Calculated properties

## V_N–2H complex near the Al2O3/GaN(0001) interface, distance from interface 1 1.5 Å, within GaN, (0001) Ga-face in contact with Al2O3
HSE06 results
remark: one site in one model
M_tot (spin) for charge state -2: 1 μ_B
maximum Hirshfeld spin moment on a single atom (Ga), charge state -2: 0.15 μ_B

## single Br atom on pristine freestanding graphene, in the landing configuration
rev-vdW-DF2 on r2SCAN+rVV10 geometries results
remark: the spin state depends on the k-mesh
total magnetic moment μ_tot (spin contribution): 0.74 μ_B

## Ga dangling bond (backed by three N) with Si in place of the Ga near the interface of SiO2 on GaN(1-100), within GaN, 0.6 Å from interface no. 1
HSE06 results
remark: one site in one model
M_tot (spin) for charge state +1: 1 μ_B
distance from the Si atom to its nearest bonded neighbor, N, in the +1 charge state: 1.773 Å
intrinsic atomic orbital charge, Si atom, q = +1: 1.12 e
maximum Hirshfeld spin moment on a single atom (Si), charge state +1: 0.58 μ_B

## H at an O vacancy near the interface of SiO2 with relaxed Si0.25Ge0.75(001), in the amorphous SiO2, 0.0 Å away from interface 1
HSE06 results
remark: one site in one model
M_tot (spin) for charge state 0: 1 μ_B
distance from the H atom to its nearest bonded neighbor, Si, in the 0 charge state: 1.497 Å
intrinsic atomic orbital charge, H atom, q = 0: -0.11 e
maximum Hirshfeld spin moment on a single atom (Ge), charge state 0: 0.42 μ_B

## regular arsenic-arsenic bond near the interface of Al2O3 with the arsenic-terminated (001) face of GaAs, 1.5 Å into the GaAs from interface 2, the lower As-terminated (001) face of GaAs against Al2O3, at a site bonded to 1 Al + 1 As + 2 Ga
HSE06 results
remark: one site in one model
M_tot (spin) for charge state 0: 0.00 μ_B
shortest distance across the site, As-As (charge state 0): 2.45 Å

## oxygen vacancy near the Al2O3/In0.5Ga0.5As(110) interface, 0.8 Å into the amorphous Al2O3 from interface 2, the lower (110) face of In0.5Ga0.5As against Al2O3, at a site bonded to 2 Al + 1 Ga
HSE06 results
remark: one site in one model
M_tot (spin) for charge state 0: 0.00 μ_B
shortest Al-Ga distance across the vacancy in charge state 0: 2.58 Å

## oxygen vacancy (V_O) in the vicinity of the β-Ga2O3(-201)/amorphous SiO2 interface, at a depth of 5.8 Å in amorphous SiO2 from interface 2, 2-fold coordinated by Si
HSE06 results
remark: one site in one model
M_tot (spin) for charge state 0: 0.00 μ_B
shortest Si···Si separation across the vacancy, charge state 0: 2.54 Å

## extra F atom at an interstitial site near the amorphous HfO2/amorphous InGa3Zn2O8 interface, on the a-InGa3Zn2O8 side, 5.4 Å from interface 1, bonds: 1 Ga at charge +1, 2 Zn at charge -1
HSE06 results
remark: one site in one model
M_tot (spin) for charge state 0: 1 μ_B
distance from the F atom to its nearest bonded neighbor, Ga, in the 0 charge state: 1.856 Å
intrinsic atomic orbital charge, F atom, q = 0: -0.58 e
maximum Hirshfeld spin moment on a single atom (O), charge state 0: 0.81 μ_B

## Si vacancy near the interface of an Al2O3 layer on 4H-SiC(0001), 4H-SiC(0001) Si face against Al2O3, interface 1, 3.3 Å into the 4H-SiC, 4 C nearest neighbours
HSE06 results
remark: one site in one model
M_tot (spin) for charge state -1: 3 μ_B
shortest C···C separation across the vacancy, charge state -1: 3.30 Å
maximum Hirshfeld spin moment on a single atom (C), charge state -1: 0.52 μ_B

## W_Mo–H_ad complex in free-standing monolayer 2H-MoTe2
HSE06 results
remark: the same atoms are lower as another defect; such sites, shapes and spins missed their lab check
spin magnetic moment per supercell, charge state +1: 0.0 μ_B
dNN(W–Te), q = +1: 2.70 Å
Bader net charge on tungsten in charge state +1: 0.72 e
dNN(H–Mo), q = +1: 1.73 Å
H atom height h relative to the outer atomic plane of the sheet at charge +1: 0.02 Å
Bader net charge on hydrogen in charge state +1: -0.21 e

## interstitial N near the interface of amorphous HfO2 on amorphous InGaZn4O7, 0.6 Å into the amorphous HfO2 from interface 2, bonded to 3 O at charge +5, bonded to 1 Hf + 1 In + 1 O + 1 Zn at charge -1
HSE06 results
remark: one site in one model; the defect moves or rebonds away from this site
M_tot (spin) for charge state -1: 0.00 μ_B
distance from the N atom to its nearest bonded neighbor, O, in the -1 charge state: 1.466 Å
intrinsic atomic orbital charge, N atom, q = -1: -0.77 e

## O vacancy with added N near the interface of HfO2/SiO2 on Si(001), d = 0.1 Å from interface 1 (upper Si(001)/a-SiO2 interface) into amorphous SiO2
HSE06 results
remark: one site in one model
M_tot (spin) for charge state 0: 1 μ_B
distance from the N atom to its nearest bonded neighbor, Si, in the 0 charge state: 1.723 Å
intrinsic atomic orbital charge, N atom, q = 0: -1.05 e
maximum Hirshfeld spin moment on a single atom (Si), charge state 0: 0.44 μ_B

## O dangling bond (backed by two Al) with Cl in place of the O near the interface of amorphous Al2O3 on monolayer MoS2, in the amorphous Al2O3, 2.0 Å away from interface 2
HSE06+D3(BJ) results
remark: one site in one model
M_tot (spin) for charge state 0: 0.00 μ_B
distance from the Cl atom to its nearest bonded neighbor, Al, in the 0 charge state: 2.200 Å
intrinsic atomic orbital charge, Cl atom, q = 0: -0.24 e

## one O2 molecule on free-standing monolayer 1H-MoS2 with one Mo vacancy, dissociated and chemically bound to the sheet
HSE06-D3(BJ) on r2SCAN+rVV10 geometries results
remark: one such state, which may not be the lowest
total magnetic moment μ_tot (spin contribution): 2 μ_B
computed gap between the highest occupied and lowest unoccupied states at Γ for a sheet supercell of 80 atoms: 0.63 eV

## oxygen at an interstitial site near the junction of monoclinic-phase HfO2(001) and amorphous SiO2, 0.3 Å into the monoclinic HfO2 from interface 2, bonded to 2 Si at charge +2, bonded to 2 Si at charge -2
HSE06 results
remark: one site in one model; the defect moves or rebonds away from this site
M_tot (spin) for charge state +2: 0.00 μ_B
distance from the O atom to its nearest bonded neighbor, Si, in the +2 charge state: 1.593 Å
intrinsic atomic orbital charge, O atom, q = +2: -0.93 e

## free-standing 1T-PtSe2 monolayer with an Cu interstitial inside the layer
HSE06 results
remark: the same atoms are lower as another defect; such sites, shapes and spins missed their lab check
spin magnetic moment per supercell, charge state +1: 2 μ_B
dNN(Cu–Se), q = +1: 2.34 Å
Cu atom height h relative to the outer atomic plane of the sheet at charge +1: 0.45 Å
Bader net charge on copper in charge state +1: 0.40 e
spin magnetic moment per supercell, charge state 0: 1 μ_B
dNN(Cu–Se), q = 0: 2.32 Å

## single oxygen vacancy co-decorated with H and F near the amorphous SiO2/amorphous InGaZnO4 heterointerface, in the amorphous InGaZnO4, 1.2 Å away from interface 2
HSE06 results
remark: one site in one model
M_tot (spin) for charge state +1: 1 μ_B
maximum Hirshfeld spin moment on a single atom (In), charge state +1: 0.11 μ_B

## •N≡Ga3 dangling bond with an added F, near the interface of Al2O3 on Al0.25Ga0.75N(0001), distance from interface 2 1.2 Å, within Al0.25Ga0.75N, (000-1) N-face in contact with Al2O3
HSE06 results
remark: one site in one model; the passivant doesn't stay bonded at the defect; the defect moves or rebonds away from this site; its depth differs with its charge
M_tot (spin) for charge state -2: 0.00 μ_B
distance from the F atom to its nearest bonded neighbor, Al, in the -2 charge state: 1.850 Å
intrinsic atomic orbital charge, F atom, q = -2: -0.52 e

## interstitial H near the interface of ZrO2/SiO2 on Si(001), 2.0 Å into the amorphous ZrO2 from interface 3, the second interface of SiO2 with ZrO2, bonded to 1 O at charge +1, bonded to 2 Zr at charge -1
HSE06 results
remark: one site in one model; its depth differs with its charge
M_tot (spin) for charge state -1: 0.00 μ_B
distance from the H atom to its nearest bonded neighbor, Zr, in the -1 charge state: 1.992 Å
intrinsic atomic orbital charge, H atom, q = -1: -0.36 e

## Cl-decorated V_S near the interface between amorphous HfO2 and monolayer WS2, 1.5 Å from interface 1 in monolayer WS2
HSE06+D3(BJ) results
remark: one site in one model; its depth differs with its charge
M_tot (spin) for charge state -2: 1 μ_B
distance from the Cl atom to its nearest bonded neighbor, Hf, in the -2 charge state: 2.510 Å
intrinsic atomic orbital charge, Cl atom, q = -2: -0.48 e
maximum Hirshfeld spin moment on a single atom (W), charge state -2: 0.45 μ_B

## extra O atom at an interstitial site near the amorphous HfO2/amorphous InGaZnO4 interface, 0.8 Å into the amorphous InGaZnO4 from interface 2, bonded to 1 Hf + 1 In + 1 O at charge +1, bonded to 1 Ga + 2 Hf at charge -2
HSE06 results
remark: one site in one model
M_tot (spin) for charge state 0: 0.00 μ_B
shortest interatomic distance from the O atom to a bonded neighbor, O, charge state 0: 1.439 Å
intrinsic atomic orbital charge, O atom, q = 0: -0.46 e

## a P vacancy near the interface of Al2O3 on In-terminated InP(001), 1.9 Å into the InP from interface 2, the lower cation-terminated (001) face of InP against Al2O3, at a site bonded to 4 In
HSE06 results
remark: one site in one model; the defect moves or rebonds away from this site
M_tot (spin) for charge state +3: 0.00 μ_B
shortest In···In separation across the vacancy, charge state +3: 3.64 Å

## Sb on Si's site near the interface of SiO2 on the polar faces of 4H-SiC, 1.3 Å into the 4H-SiC from interface 2, the C face, (000-1), of 4H-SiC against SiO2, at a site bonded to 4 C
HSE06 results
remark: one site in one model
M_tot (spin) for charge state +1: 0.00 μ_B
distance from the Sb atom to its nearest bonded neighbor, C, in the +1 charge state: 2.045 Å
intrinsic atomic orbital charge, Sb atom, q = +1: 1.46 e

## a Si vacancy near the interface of SiO2 on Si0.5Ge0.5(001) strained to Si, 4.9 Å into the Si0.5Ge0.5 from interface 1, at a site bonded to 2 Ge + 2 Si
HSE06 results
remark: one site in one model; a broken-symmetry spin state
M_tot (spin) for charge state 0: 0.00 μ_B
shortest Si-Ge distance across the vacancy in charge state 0: 2.87 Å
maximum Hirshfeld spin moment on a single atom (Ge), charge state 0: -0.45 μ_B

## regular Si-Si bond with added NH near the interface of SiO2 on Si(001), in the amorphous SiO2, 0.2 Å away from interface 2
HSE06 results
remark: one site in one model
M_tot (spin) for charge state +2: 0.00 μ_B

## an N vacancy near the interface of Si3N4 on the polar faces of GaN, 3.7 Å into the amorphous Si3N4 from interface 2, the N face, (000-1), of GaN against Si3N4, at a site bonded to 3 Si
HSE06 results
remark: one site in one model
M_tot (spin) for charge state +1: 0.00 μ_B
shortest Si···Si separation across the vacancy, charge state +1: 2.50 Å

## V_O near the a-La2O3/a-SiO2 interface, at a depth of 0.3 Å in amorphous SiO2 from interface 1, with 2 La and 1 Si nearest neighbors
HSE06 results
remark: one site in one model
M_tot (spin) for charge state +1: 1 μ_B
shortest Si-La distance across the vacancy in charge state +1: 3.55 Å
maximum Hirshfeld spin moment on a single atom (Si), charge state +1: 0.50 μ_B

## Au on Si's site near the interface of pseudomorphic Si0.75Ge0.25 on Si(001), 2.0 Å on the Si side of interface 1, site bonded to 4 Si atoms
HSE06 results
remark: one site in one model
M_tot (spin) for charge state 0: 1 μ_B
distance from the Au atom to its nearest bonded neighbor, Si, in the 0 charge state: 2.400 Å
intrinsic atomic orbital charge, Au atom, q = 0: 0.62 e
maximum Hirshfeld spin moment on a single atom (Si), charge state 0: 0.19 μ_B

## (V_O + 2F) defect near the interface of orthorhombic Hf0.5Zr0.5O2(100) on an amorphous Al2O3 layer, in the amorphous Al2O3, 0.0 Å away from interface 1
HSE06 results
remark: one site in one model
M_tot (spin) for charge state 0: 0.00 μ_B

## Ga_As near the interface of pseudomorphic In0.5Ga0.5As on InP(001), at a depth of 1.0 Å in the In0.5Ga0.5As from interface 1, with 1 Ga + 3 In as nearest neighbors
HSE06 results
remark: one site in one model
M_tot (spin) for charge state +1: 1 μ_B
shortest interatomic distance from the Ga atom to a bonded neighbor, Ga, charge state +1: 2.417 Å
intrinsic atomic orbital charge, Ga atom, q = +1: -0.13 e
maximum Hirshfeld spin moment on a single atom (Ga), charge state +1: 0.24 μ_B

## a-SiOₓ with x = 1.5 and one extra Ag atom, q = 0 e, averaged over the simulation cells
r2SCAN results
remark: the glass is a bond-switching model; charge or spin leaves the guest in some cells
total magnetic moment in the initial state of migration: 1 μ_B
shortest interatomic distance to Ag in the initial state of migration: 2.46 Å
elastic strain energy of the glass network at the start of migration: 1.10 eV

## interstitial H near the interface of HfO2 on Ga-terminated GaAs(001), 0.1 Å into the GaAs from interface 2, the lower cation-terminated (001) face of GaAs against HfO2, bonded to 1 O at charge +1, bonded to 1 Ga + 1 Hf at charge -1
HSE06 results
remark: one site in one model; the H stays a proton, with its electrons on the stack's own atoms
M_tot (spin) for charge state 0: 1 μ_B
distance from the H atom to its nearest bonded neighbor, O, in the 0 charge state: 0.969 Å
intrinsic atomic orbital charge, H atom, q = 0: 0.37 e
maximum Hirshfeld spin moment on a single atom (Ga), charge state 0: 0.37 μ_B